Simulation summary

compound; symmetry; case; theory; remark; result
hexagonal Al5C3N; #194; aluminum monovacancy (V_Al), site 4f at 1/3 2/3 0.05; HSE; -; "transition level above valence band (-2/-3) 1.21 eV; transition level below conduction band (-2/-3) 1.11 eV"
monoclinic Cu2HfTe3; #12; copper monovacancy (V_Cu), site 4i at 0.29 0 0.58, in the growth that favours it most; r²SCAN with HSE06 band edges; -; formation energy with Fermi level in mid gap -0.11 eV
rhombohedral Ba3O9Sc4; #166; scandium antisite on the barium site (Sc_Ba), site 6c at 0 0 0.42; r²SCAN with HSE06 band edges; -; "unpaired electrons (charge +1) 0.00; unpaired electrons (charge 0) 1; unpaired electrons (charge -1) 0.00"
tetragonal MnO4Sr2(110) surface; #139; outermost layer a half-occupied layer of O, subsurface Sr2MnO2; r²SCAN+U; -; outer atoms move out from slab middle (O) -0.22 Å
monoclinic GaO5SrTa; #15; gallium antisite on the tantalum site (Ga_Ta); r²SCAN with HSE06 band edges; -; "unpaired electrons (charge +1) 1; unpaired electrons (charge 0) 0.00; unpaired electrons (charge -1) 1; unpaired electrons (charge -2) 0.00"
orthorhombic calcium stannate; -; neutral calcium monovacancy (V_Ca), Ca-rich; r²SCAN; -; "unrelaxed formation energy 11.25 eV; change of net moment 2 μB"
Ca2Sb2O7; Imma; Li on Ca's site, site 4a at 0 0 0; r²SCAN with HSE06 band edges; further charges may be stable; "transition level above valence band (0/-1) 1.23 eV; transition level below conduction band (0/-1) 2.56 eV"
tetragonal copper(I) sulfide; -; fluorine replacing sulfur (F_S), in the growth that favours it most; r²SCAN with HSE06 band edges; further charges may be stable; "formation energy with Fermi level at valence band top (charge +1) 0.74 eV; formation energy with Fermi level at valence band top (charge 0) 1.94 eV; formation energy with Fermi level at valence band top (charge -1) 3.04 eV"
tetragonal BaO12Sr3Ti4(110) surface; #107; outermost layer a half-occupied layer of O, subsurface BaSrTi2O2, from the bulk band edges; HSE; -; ionization potential 6.84 eV
orthorhombic Si5V6(010) surface; #72; outermost layer a half-occupied layer of Si, subsurface VSi; r²SCAN; -; work function 4.44 eV
In3GaN4; Cm; neutral In vacancy, site 2a at 0.24 0 0.91, In-rich; r²SCAN; -; unrelaxed formation energy 6.74 eV
β-GeSe2; P21/c; Br on Se's site, site 4e at 0.23 0.12 0.9, in the growth that favours it most; r²SCAN+rVV10 with HSE06 band edges; -; "formation energy with Fermi level at valence band top (charge +1) -0.11 eV; formation energy with Fermi level at valence band top (charge 0) 1.18 eV; formation energy with Fermi level at valence band top (charge -1) 2.56 eV"